First-principles data

With derived from HSE06 and from an estimate of the branch point (r²SCAN+rVV10), we obtain for zinc-blende InP in F-43m a shifted charge neutrality level (CNL) above the VBM of 0.717 eV.